- gaseous SiH2(PH3)⁻, doublet, in loosely held pieces, anion of: dihydrido(phosphine)silicon: ωB97X-D3(BJ) shortest Si-H distance 1.546 Å, Si-P distance 4.000 Å
- CoSi2 (fluorite, C1), Σ11 (113)[1-10] symmetric tilt GB, Mg on Co site, A = 0.94 nm² per solute: r²SCAN (remark: not checked against measurements; the host has moments that may be an artifact; the fracture surfaces are metastable) free-surface segregation energy from its most stable form, off the lattice sites beside an empty Co site, in bulk CoSi2 (negative if bound) (solute at its most stable site on either fracture surface) -3.91 eV
- amorphous ternary oxide containing gallium and zinc in a mole ratio of 1 to 5, O atom (bonded to 4 Zn; 3.43 Å from the defect) at interstitial H (charge +1; as a hydroxyl; nearest metals Zn at 2.4 Å, Zn at 2.4 Å, Zn at 2.5 Å, Zn at 2.5 Å and Zn at 2.7 Å): r²SCAN (remark: such values missed their lab check; a learned potential made the glass) quadrupole coupling C_Q of ¹⁷O -2.68 MHz, field-gradient asymmetry η 0.79
- MgZnO2 (Pmc21) with W on 12.5% of the Zn sites (2.6×10²¹ cm⁻³), ordered alloy, periodic array of neutral dopants, at the undoped r2SCAN lattice, site symmetry m, no spin-orbit coupling: r²SCAN (remark: not checked against measurements; the host is distorted throughout the cell; another form is close in energy, and other methods may prefer it; the conduction band edge is ill-defined) shift on doping of the lowest level into which the conduction band edge splits (majority spin) -1.558 eV, spectral weight of the lowest level into which the conduction band edge splits (majority spin) 33 %, shift on doping of the second-lowest level into which the conduction band edge splits (majority spin) -0.112 eV, spectral weight of the second-lowest level into which the conduction band edge splits (majority spin) 8 %, shift on doping of the third-lowest level into which the conduction band edge splits (majority spin) 1.481 eV, spectral weight of the third-lowest level into which the conduction band edge splits (majority spin) 42 %
- β-Si3N4(0001) (NH2: 6.0 nm⁻², NH: 6.0 nm⁻²), band of the free N-H stretch of hydrogen-bonded NH2 bonded to Si (the lower in wavenumber of 2 such; one mode per cell) at the reacting site after the step N-HfCl(NH2)2* + NH3 → N-Hf(NH2)3* + HCl (earlier: HfCl4 binds at N-H and loses Cl as HCl, then NH3 replaces the grafted group's Cl with NH2, releasing HCl (twice)), cell area 1.5 nm²: r2SCAN+rVV10 (remark: not checked against measurements; the product may have lower forms) infrared intensity (per cell, field normal to the surface) 0.2 km/mol
- α-alumina, Li_i defect, q = +1: r2SCAN + T-matrix (remark: not checked against measurements; the defect's scattering is probably a little low; a charged defect's resonance can depend on the cell's size) lowest resonant phonon-scattering frequency (sharp or broad, from the scattering phase shifts) 11 THz
- amorphous ternary oxide containing indium and zinc in a mole ratio of 5 to 1, In atom (bonded to 5 O; 3.36 Å from the defect) at interstitial H (charge -1; as H on metal; nearest metals In at 1.7 Å, In at 2.5 Å, In at 3.1 Å, In at 3.3 Å and In at 3.4 Å): HSE06 on r2SCAN geometries (remark: such values missed their lab check, which had only other elements; a learned potential made the glass; usually not the lowest form at this charge; includes a lasting rearrangement of the glass) quadrupole coupling C_Q of ¹¹⁵In -179 MHz
- HZO (space group P2_1), Se_O defect, ordered alloy, 2a site coordinated by 2 Zr, 1 Hf and 1 O at an average distance of 2.21 Å: r²SCAN (remark: this charge state isn't settled) distance from the Se atom to its nearest neighbour, Zr (charge -1) 2.44 Å, displacement of the Se atom from the lattice site (charge -1) 0.43 Å
- amorphous SiO2 surface bearing 1.4 free OH groups per square nanometer, etch step (*O)3Si(OH) + H2O(g) → (*O)2Si(OH)2 + *OH (H2O breaking the Si-O back bond), reacting Si initially has O nearest neighbors at 1.62, 1.63, 1.65 and 1.66 Å and loses its bond to the one at 1.66 Å, 1.45 nm² cell: HSE06-D3(BJ)//r2SCAN+rVV10 (remark: one patch of a glass that a learned potential made; one site of one small amorphous model; the surface is metastable, as it has a lower form) calculated gap of the thin slab with its surface states (before the step) 6.90 eV, highest occupied level of the slab (before the step, relative to vacuum) -8.95 eV, lowest unoccupied level of the slab (before the step, relative to vacuum) -2.05 eV, calculated gap of the thin slab with its surface states (with the products adsorbed) 7.10 eV
- polar o-phase (Pca21) Hf0.5Zr0.5O2 (111) layer between two grounded Ir (111) contacts, 6 cation planes thick, ordered alloy, fcc Ir strained to fit the film, abrupt single-domain model, polarization counted from cubic fluorite, with 1 O added for each outermost cation at its top interface, polarized toward the top interface: RPBE on r2SCAN+rVV10 geometries (remark: not checked against measurements) out-of-plane electric field in the film (negative if it opposes the polarization) 5.8 MV/cm
- B monomer on Zn(0001): transition-state theory on RPBE (remark: the same calculation in r2SCAN+rVV10 missed its lab check on barriers; the adatom is metastable, as it's lower once it enters or rearranges the surface; the adatom is partly embedded, or the surface buckles under it; the prefactor is assumed, and may be tenfold off) rate per path of hopping in the easiest direction (25 °C) 1.3e+06 s⁻¹, rate per path of hopping in the easiest direction (100 °C) 3.5e+07 s⁻¹, rate per path of hopping in the easiest direction (250 °C) 1.7e+09 s⁻¹, rate per path of hopping in the easiest direction (400 °C) 1.5e+10 s⁻¹
- polar o-ZrO2 with 6.25% of the cations replaced by Er and 1.56% of the O sites left vacant as compensation, film constrained in plane to the (111) net of the polar phase, biaxially strained by +2%, own lowest-energy orientation, alloy modeled by one Zr30Er2O63 SQS: PBEsol (remark: not checked against measurements) shortest edge of the pseudocubic cell 5.106 Å, middle edge of the pseudocubic cell 5.130 Å, longest edge of the pseudocubic cell 5.302 Å
- A-type lanthanum oxide, nearest-neighbor F_O–Ge_La pair, charge -1, spin 1/2, on the O site with 4 La at a mean 2.39 Å, about C1 symmetry, nucleus: La with 7 O at 2.35 to 2.81 Å, 3.9 Å from the atom with the most spin: HSE06 (remark: this charge is never the stable one; the isotropic part lacks core polarization) principal ¹³⁹La hyperfine value (smallest in size) 13.7 MHz, principal ¹³⁹La hyperfine value (middle in size) 14.1 MHz, principal ¹³⁹La hyperfine value (largest in size) 19.6 MHz
- amorphous ternary oxide containing indium and gallium in a mole ratio of 1 to 2, O atom (bonded to 3 Ga; 2.63 Å from the defect) at an O vacancy holding one H (charge -1; as H on metal; the missing O was bonded to 2 In and 2 Ga; nearest metals In at 1.8 Å, Ga at 2.0 Å, In at 2.1 Å, Ga at 2.5 Å and Ga at 3.7 Å): r²SCAN (remark: such values missed their lab check; a learned potential made the glass; metals trap two of the electrons, and in HSE06 such forms are almost never as stable as charge +1) quadrupole coupling C_Q of ¹⁷O 6.27 MHz, field-gradient asymmetry η 0.27
- the reaction ZrI4(g) + 4 SiH4(g) → ZrSi2(s) + 2 SiI2(g) + 8 H2(g): RPBE//rev-vdW-DF2 (remark: this method missed its lab check, putting depositions too far uphill) electronic reaction energy 3.11 eV, reaction free energy with each gas at 1 bar (200 °C) 0.06 eV, reaction free energy with each gas at 1 bar (300 °C) -0.51 eV, reaction free energy with each gas at 1 bar (400 °C) -1.10 eV
- aqueous-phase Si–Br bond cleavage by H2O in a Si(SiH3)3–Br cluster representing silicon after halogen etching, neat H₂O, associative path, 2 added explicit H₂O: PBE0-D3(BJ)/SMD//B3LYP-D4 (remark: this method missed its lab check) Gibbs energy of the reactant complex relative to the separated reactants (25 °C) 24.7 kJ/mol, Gibbs energy of the intermediate relative to the separated reactants (adduct, 25 °C) 15.6 kJ/mol, Gibbs energy of the second transition state relative to the separated reactants (Si-Br breaks and H transfer, 25 °C) 19.1 kJ/mol, Gibbs energy of the product complex relative to the separated reactants (25 °C) 9.2 kJ/mol
- reaction Ru(chd)(CO)* → Ru(chd)* + CO* on Ru(10-11), chd: 1,3-cyclohexadiene: harmonic transition-state theory on RPBE//rev-vdW-DF2 (remark: an adsorbate's ring lies on the surface, and has nearly left its metal; the barrier may be far too high, as the path may not begin at the reactant's lowest pose) log10 of the forward rate constant in s⁻¹ (200 °C) 9.2, log10 of the forward rate constant in s⁻¹ (300 °C) 9.9, log10 of the forward rate constant in s⁻¹ (400 °C) 10.4, log10 of the backward rate constant in s⁻¹ (300 °C, per site at unit coverages) 8.4
- magnesium zinc selenide (MgZnSe2) (space group P-4m2), Mo_i defect, alloy with an ordered atomic arrangement: r2SCAN+rVV10 Bader charge of the Mo atom (defect charge +3) 1.14 e, Bader charge of the Mo atom (defect charge +2) 0.86 e, Bader charge of the Mo atom (defect charge +1) 0.63 e, Bader charge of the Mo atom (defect charge 0) 0.33 e, Bader charge of the Mo atom (defect charge -1) 0.37 e
- Ti substituting for Al at the Σ7 (321)[-111] symmetric tilt grain boundary in CsCl-type RuAl, 1.0 solute atoms per nm²: LAK + Landauer transport (remark: the same calculation in r2SCAN missed its lab check on pure metals' clean boundaries; the solute hardly binds there; the solute's site lies off the boundary plane; may not be converged) specific resistance added to the clean boundary's 0.16 fΩ m², specific resistance 1.34 fΩ m², mean electron reflection probability 64.7 %, Landauer conductance per area 0.4814 ×10¹⁵ S/m²
- H-covered rutile SnO2(110) at 1.6 H/nm², starting from the bare surface, reaction 1/2 H2(g) → H(surface), 1.29 nm² surface cell: r2SCAN+rVV10 (remark: not checked against measurements; electrons probably enter the slab's conduction band, so it's sensitive to the cell and method; sensitive to the slab's thickness) mean reaction energy (from zero up to this coverage) -1.09 eV
- amorphous multicomponent oxide with In, Ga and Zn cations in a mole ratio of 3:1:1, O atom (bonded to 3 In; 2.83 Å from the defect) at an O vacancy (charge 0; the missing O was bonded to 2 In and 1 Ga; nearest metals In at 1.4 Å, Ga at 1.8 Å, In at 2.9 Å, In at 3.3 Å and Zn at 3.5 Å): r²SCAN (remark: such values missed their lab check; a learned potential made the glass; includes a lasting rearrangement of the glass) quadrupole coupling C_Q of ¹⁷O 3.22 MHz, field-gradient asymmetry η 0.53
- an extra V atom in amorphous Pd80Si20, relaxed from the largest voids, mean over sites: r²SCAN (remark: not checked against measurements; a learned potential made the glass) solution energy (against bulk V) 0.21 eV, solution energy at the easiest hop's saddle (against bulk V) 1.12 eV
- bare W(110), band of the symmetric C-H stretch of CH3 bonded to C (2 modes per cell) at the reacting site after the step Ru(dmbd)(CO)3 → Ru(dmbd)(CO)2* + CO* (dmbd = 2,3-dimethylbutadiene), 1.1 nm² cell: r2SCAN+rVV10 (remark: such values missed their lab check in r2SCAN+rVV10; the product may have lower forms) harmonic wavenumber of the band's lowest mode 2981 cm-1, harmonic wavenumber of the band's highest mode 3003 cm-1
- amorphous In-Ga-Zn oxide (In:Ga:Zn = 1:2:1), O atom (bonded to 1 In and 2 Ga; 3.06 Å from the defect) at interstitial H (charge -1; as a hydroxyl; nearest metals In at 2.6 Å, In at 2.6 Å, Ga at 2.7 Å, Ga at 2.8 Å and Ga at 3.0 Å): HSE06 on r2SCAN geometries (remark: such values missed their lab check; a learned potential made the glass; metals trap two of the electrons, and in HSE06 such forms are almost never as stable as charge +1; includes a lasting rearrangement of the glass) quadrupole coupling C_Q of ¹⁷O 4.14 MHz
- amorphous multicomponent oxide with In, Ga and Zn cations in a mole ratio of 2:3:1, Ga atom (bonded to 5 O; 3.74 Å from the defect) at an O vacancy with one H 2.1 Å away (charge -1; as H on metal; the missing O was bonded to 1 In and 2 Ga; the metals nearest to the vacant site are Ga at 1.6 Å, Ga at 1.6 Å, In at 2.3 Å, Ga at 3.5 Å and Ga at 3.8 Å): HSE06 on r2SCAN geometries (remark: such values missed their lab check; a learned potential made the glass; metals trap two of the electrons, and in HSE06 such forms are almost never as stable as charge +1) quadrupole coupling C_Q of ⁷¹Ga -10.9 MHz
- Co atom inserted into amorphous MgSiO3, q = 0, mean over supercells: r²SCAN (remark: a learned potential made the glass) Bader charge of Co (at the start of migration) 0.21 e, net spin moment (at the start of migration) 1 μB, distance from Co to its nearest atom (at the start of migration) 1.89 Å, strain energy of the glass (at the start of migration) 2.90 eV
- surface reaction AlCl3(ads) → AlCl2(ads) + Cl(ads) on Al/Rh-terminated RhAl(110) initially covered with 11.9 F adatoms per nm², surface cell area 1.01 nm²: RPBE//rev-vdW-DF2 (remark: the surface itself rearranges; counts from the reactant's rearranged layer; may include a further rebuilding of the surface; any barrier to entering the layer is left out) energy of the transition state relative to the gas-phase reactant 0.21 eV
- diffusion of the pair of substitutional Cu and a vacancy on Si sites along the Σ11 (113)[1-10] symmetric tilt grain boundary in fluorite NiSi2: RPBE (remark: not checked against measurements) migration barrier (along [1-10]) 1.12 eV, migration barrier (along [33-2]) 1.74 eV, migration barrier in the easiest direction minus the bulk's -0.21 eV, migration barrier in the easiest direction minus the bulk's, plus the segregation energy -0.30 eV
- amorphous ternary oxide containing indium and zinc in a mole ratio of 2 to 1, In atom (bonded to 6 O; 3.11 Å from the defect) at interstitial H (charge -1; as H on metal; nearest metals In at 1.9 Å, In at 1.9 Å, In at 2.5 Å, In at 3.1 Å and In at 3.4 Å): r²SCAN (remark: not checked against measurements; a learned potential made the glass; the structure isn't a minimum in HSE06; usually not the lowest form at this charge; includes a lasting rearrangement of the glass; without the cell's charged background, about 0.2 eV higher per unit of positive charge; with the core hole its sign may differ) initial-state In 1s binding-energy shift (relative to its element's mean in the defect-free film) -0.15 eV, initial-state In 1s binding-energy shift (relative to the same atom without the defect) 0.07 eV
- tetragonal P42/nmc phase of Hf0.5Zr0.5O2 with Al (3.12% of cation sites) and Gd (3.12% of cation sites), charge-balanced by vacancies on 1.56% of the O sublattice, zero external stress, random alloy modelled by one Hf15Zr15AlGdO63 SQS: r2SCAN+rVV10 density 8.139 g/cm³, effective polar phonon frequency 202 cm-1
- Mg_6 on bare Si(100)-p(2×2) with tilted (buckled) dimers, most favorable adsorption geometry found, cluster unreacted with the surface: r2SCAN+rVV10 (remark: this method missed its lab check; may include a change of the surface itself; an atom lies within the surface) energy to detach one atom as an isolated adatom 0.00 eV
- bare (010)-oriented β-Ga2O3 surface, Al atom (in C2H6Al; bonded to 2 C, and to 2 O of the surface) of reacted AlMe3 (split into C2H6Al (on Ga and O) and CH3 (on Ga)), θ = 0.73 nm⁻²: r2SCAN on r2SCAN+rVV10 geometries (remark: the surface is metastable, as it has a lower form; other products may be lower) Bader charge of Al (ground state) 2.38 e, Bader charge of Al (with the core hole, counting its charge) 2.61 e, adsorbate's gain of Bader electrons with the core hole (which overstates the charge transfer) 0.31